{"compound": "MgCdSi₂P₄", "space_group": "I-4, #82", "system": "Cu on the Cd site (Cu_Cd)", "method": "r2SCAN, against HSE06's band edges", "donor CTL below the CB minimum [eV]": 1.95, "acceptor ionization energy [eV]": 0.80, "depth of the defect's deepest level from the nearer band edge [eV]": 0.80, "peak emission energy Eem of the defect [eV]": 1.19, "classical carrier capture barrier ΔEb [eV]": 2.85}
{"compound": "La₃VO₆", "space_group": "Cmc2₁, #36", "method": "r2SCAN", "computed energy band gap [eV]": 0.86}
{"compound": "SbS₂", "space_group": "C2/m, #12", "method": "r2SCAN+D4", "elastic shear modulus [GPa]": 16, "Young's modulus (Y) [GPa]": 40}
{"compound": "gadolinium disilicate (Gd₂Si₂O₇)", "space_group": "P-1, #2", "system": "(001) surface plane", "method": "band alignment (HSE06, as a correction to r2SCAN)", "ΔEc relative to InP (HSE06) [eV]": 2.85, "Ev(InP) − Ev at the HSE06 level [eV]": 2.21, "minimum carrier injection barrier from InP at the lowest-energy surface in HSE06 [eV]": 2.21}
{"compound": "AlSiCN", "space_group": "P3m1, #156", "method": "HSE06+D3", "average volume per atom [A^3/atom]": 10.1}
{"compound": "bixbyite indium sesquioxide", "method": "r2SCAN", "STH level depth [eV]": 1.11, "hole self-trapping energy [eV]": 0.338}
{"compound": "Cd₄Te₃Se", "space_group": "I-42m, #121", "method": "r2SCAN", "ion-clamped dielectric constant (r²SCAN)": 7.28}
{"compound": "Bi₂Se₂S", "space_group": "R-3m, #166", "method": "the study of doping limits (r2SCAN+rVV10, against HSE06's band edges)", "EC − EF at the n-type doping limit [eV]": -0.37, "p-type pinning energy relative to the VBM [eV]": -0.10}
{"compound": "Ba3AlSb3", "space_group": "Cmce", "method": "HSE06 with spin-orbit coupling", "minimum direct gap minus fundamental gap from HSE06 with spin-orbit coupling [eV]": 0.00, "HSE06 band gap reduction due to spin-orbit coupling [eV]": 0.17}
{"compound": "Hg₄Te₃S", "space_group": "P-4m2, #115", "method": "r2SCAN+rVV10", "average volume per atom [A^3/atom]": 32.3}
{"compound": "CdGaSbTe", "space_group": "R3m, #160", "method": "a search for surface states (r2SCAN)", "remark": "may differ on a face or cut of like energy; a narrow gap among heavy atoms, without spin-orbit coupling", "surface band gap (semilocal DFT) [eV]": 0.26}
{"compound": "NbNiTe5", "space_group": "Cmcm", "system": "(010) surface, no spin", "method": "r2SCAN+rVV10", "specific surface energy [J/m^2]": 0.20}
{"compound": "MgCu₂₄Al₇", "space_group": "Imm2, #44", "system": "Mg at infinite dilution", "method": "r2SCAN", "dopant heat of solution ΔH_sol [eV]": -0.02, "enthalpy of solution of the dopant at saturation [eV]": 0.27, "volume change per dopant atom [Å³]": 3.1, "solute-vacancy binding energy [eV]": 0.12}
{"compound": "KGdS2", "space_group": "R-3m", "system": "(10-17) surface", "method": "r2SCAN", "specific surface energy [J/m^2]": 0.50}
{"compound": "nickel(II) tellurite (NiTeO₃)", "space_group": "Pnma, #62", "method": "HSE06", "computed smallest valence-to-conduction band separation at the same k-point [eV]": 3.83, "crystallographic density Dx [g/cc]": 6.67, "E_compound − E_competing phases [meV/atom]": 58}
{"compound": "ilmenite sodium metaantimonate", "system": "spin-unpolarized", "observed": "NaSbO3 (brizziite, R-3): density 4.95 g/cm³ (calculated from X-ray cell)", "method": "r2SCAN", "crystallographic density Dx [g/cc]": 4.94, "E_coh per atom [eV atom⁻¹]": 4.22}